Formula & Symmetry & System & Functional & Remark & Result & experiment \\
\hline
Nb4Rh4AsP3 & Pm & - & DFT-r2SCAN & - & B$_{0}$ 236 GPa & - \\
IrPd$_{8}$ & I4/mmm, no. 139 & (001)-oriented surface, 5.8-Å-thick slab & DFT-PBEsol & - & electronic density of states near the Fermi level (within about 0.2 eV) 2.127 states/eV per atom & - \\
Ni$_{6}$SbTe$_{2}$ & I4mm, no. 107 & Se atom occupying a Te lattice site (8-fold site), site fraction 1/8 & DFT-r2SCAN & - & substitution energy -0.03 eV & - \\
CuMnNi$_{2}$ & I4/mmm, no. 139 & (100)-oriented surface, 3.6-Å-thick slab & DFT-r2SCAN & - & electronic density of states near the Fermi level (within about 0.2 eV) 0.653 states/eV per atom; degree of spin polarisation around E$_{F}$ -51.30 %; largest single-site spin moment (m$_{max}$) 4.188 μ_B & - \\
HfS$_{2}$Se$_{2}$Zr & P2$_{1}$/m, no. 11 & 2D form, number of layers: 4 & PET-OMat-S+D3(BJ) (machine-learned potential) & - & cleavage energy E$_{cl}$ 0.43 J/m² & - \\
Fe$_{4}$Sn$_{6}$Y & I-42m, no. 121 & - & BEEF-vdW & - & electronic density of states near the Fermi level (within about 0.4 eV) 0.764 states/eV per atom; degree of spin polarisation around E$_{F}$ -27.11 %; largest single-site spin moment (m$_{max}$) 2.115 μ_B & - \\
Cd$_{3}$SeTe$_{2}$ & P-4m2, no. 115 & S atom occupying a Te lattice site (site 2 of 3), site fraction 1/8 & DFT-HSE06 & - & calculated largest energy gap near the Fermi level 1.358 eV; calculated energy of the lowest unoccupied state relative to the highest occupied state 1.358 eV & - \\
ClIO$_{4}$Rb$_{2}$ & C2/m, no. 12 & - & DFT-PBEsol & - & volume 20.6 Å3/atom & - \\
La$_{3}$P$_{2}$ & R-3m, no. 166 & (11-20)-oriented surface, 8.3-Å-thick slab & WC & doubtful: it includes the strain energy of another functional's geometry & γ$_{surf}$ 1.09 J/m² & - \\
In$_{3}$Rh$_{2}$Sc$_{3}$ & P-62m, no. 189 & (10-10)-oriented surface, 6.4-Å-thick slab & PBEsol+DMFT & - & maximum dynamically screened moment of a d shell in the paramagnetic state 0.000 μ_B; instantaneous d-shell moment (maximum over sites) 1.171 μ_B; quasiparticle mass enhancement 1.020 & - \\
strontium carbonate & P2$_{1}$/m, no. 11 & - & DFT-PBEsol & - & heat of formation -2.37 eV/atom & SrCO3 (Pnma): formation enthalpy -1220.1 kJ/mol (298 K) \\
MgZrIn6 & P4/mmm & Cu substituting for Mg, 1 in 4 & DFT-HSE06 & - & electronic density of states near the Fermi level (within about 0.4 eV) 0.386 states/eV per atom & - \\
HfTaNb & I4mm & (100) surface, 8.4 Å film & r2SCAN+SOC & - & electronic density of states near the Fermi level (within about 0.2 eV) 1.191 states/eV per atom & - \\
HgS$_{4}$SeZn$_{4}$ & Imm2, no. 44 & (100)-oriented surface, 7.8-Å-thick slab & MS0 & doubtful: it includes the strain energy of another functional's geometry & γ$_{surf}$ 0.38 J/m² & - \\
SnGeSi2Se8 & C2 & neutral Se vacancy (site 3 of 4), 48-atom cell, from the pure elements & optB88-vdW & doubtful: it includes the strain energy of another functional's geometry & defect formation enthalpy ΔH$_{f}$ 1.47 eV & - \\
Mo$_{7}$Nb$_{4}$PbTi$_{4}$ & Imma, no. 74 & large pair separation & DFT-PBEsol & - & electronic density of states near the Fermi level (within about 0.4 eV) 0.940 states/eV per atom & - \\
face-centered cubic cobalt & - & W at a substitutional site, site fraction 1/27 & vdW-DF-cx & doubtful & total magnetic moment per cell 38.75 μ_B & - \\
CHf$_{2}$Zn & - & (10-10) slab, thickness: approx. 8 Å, indexing: ordered cell, substitution: In for outermost Zn & DFT-r2SCAN & - & calculated bandgap energy 0.00 eV & - \\
In$_{2}$PtY$_{6}$ & P-62m, no. 189 & Ta atom occupying an Y lattice site (14-fold site), site fraction 1/18 & v2-sregTM & - & electronic density of states near the Fermi level (within about 0.4 eV) 1.242 states/eV per atom & - \\
Ba$_{2}$O$_{10}$Ru$_{3}$ & P-1, no. 2 & neutral interstitial H atom, 30-site supercell & DFT-HSE06 & - & electronic density of states near the Fermi level (within about 0.4 eV) 0.277 states/eV per atom & - \\
chalcopyrite silver aluminum telluride & - & Ge atom occupying a Te lattice site, site fraction 1/16 & DFT-HSE06 & doubtful: it includes the strain energy of another functional's geometry & substitution energy 2.58 eV & - \\
Ge$_{5}$SeSnTe$_{5}$ & P1, no. 1 & Au atom occupying a Ge lattice site (site 4 of 5), site fraction 1/10 & DFT-HSE06 & - & calculated energy of the lowest unoccupied state relative to the highest occupied state 0.000 eV & - \\
La$_{4}$Pd$_{3}$Pt & Pmm2, no. 25 & - & AM05 & - & electronic density of states near the Fermi level (within about 0.4 eV) 0.766 states/eV per atom & - \\
C$_{2}$MoSiTi$_{2}$ & P6$_{3}$mc, no. 186 & Zr atom occupying a Ti lattice site (3-fold site), site fraction 1/16 & DFT-r2SCAN & - & electronic density of states near the Fermi level (within about 0.4 eV) 0.336 states/eV per atom & - \\